Calculated properties

Crystal; System; Method; Remark; Isotropic ¹H hyperfine coupling [MHz]; Principal ¹H hyperfine value (smallest in size) [MHz]; Principal ¹H hyperfine value (middle in size) [MHz]; Principal ¹H hyperfine value (largest in size) [MHz]
amorphous InGaZnO4; "H atom (neighbours Ga at 1.60 Å (which has 3 O); nearest O at 2.62 and 2.77 Å) at an O vacancy holding one H (charge 0; as H on metal; the missing O was bonded to 1 In, 1 Ga and 1 Zn; nearest metals Ga at 1.8 Å, In at 2.0 Å, Zn at 2.5 Å, Zn at 2.8 Å and Ga at 3.6 Å)"; LAK on r²SCAN geometries; "not checked against measurements; a learned potential made the glass; it may ionize in a larger cell; this form is never the stable one in HSE06"; 110; 106; 107; 117